DFT results

crystal & system & functional & remark & (+2/+1) charge transition level above the Si VBM [eV] & (+2/0) charge transition level above the Si VBM [eV] & (+1/0) charge transition level above the Si VBM [eV] \\
\hline
H-decorated P_Si near the interface of SiO$_2$ on Si(001), interface model 3 & 0.3 Å deep in Si, measured from interface 1 & TASK & one site in one model; one charge is only metastable; the passivant doesn't stay bonded at the defect; the same calculation in HSE06 missed its lab check & -0.51 & -0.90 & -1.28 \\